| Crystal | Case | Method | Remark | Result |
|---|---|---|---|---|
| As dangling bond (backed by one As, one Ga and one In) with added NH2 near the interface of Al2O3 on As-terminated In0.5Ga0.5As(001) | 1.3 Å from interface 2 on the In0.5Ga0.5As side, bottom As-terminated In0.5Ga0.5As(001) surface in contact with Al2O3 | r2SCAN | one site in one model; one charge is only metastable; a lower structure may be missing; the passivant also bonds to other atoms; the defect moves or rebonds away from this site; its depth differs with its charge; the same calculation in HSE06 missed its lab check | (0/-1) charge transition level above the VBM of In0.5Ga0.5As 0.49 eV; (0/-2) charge transition level above the VBM of In0.5Ga0.5As 0.45 eV; (-1/-2) charge transition level above the VBM of In0.5Ga0.5As 0.42 eV |
| In on P's site near the interface of pseudomorphic In0.5Ga0.5As on InP(001) | 8.1 Å into the InP from interface 1, at a site bonded to 4 In | HSE06 | one site in one model; one charge is only metastable; not converged with the cell's size; this method missed its lab check | (+2/+1) charge transition level above the VBM of In0.5Ga0.5As -0.22 eV; (+2/+1) charge transition level below the CBM of In0.5Ga0.5As 0.73 eV; (+2/+1) charge transition level above the VBM of InP 0.24 eV; (+2/+1) charge transition level below the CBM of InP 1.08 eV |